Simulation summary

Crystal	Symmetry	System	Theory	Result
hexagonal SrNiO$_3$	-	-1.5% uniaxial deformation along [1$\bar{1}$00]	PBEsol	average volume per atom 12 Å³/atom
BiInF$_6$	R$\bar{3}$	-	r2SCAN	formation enthalpy -2.7 eV/atom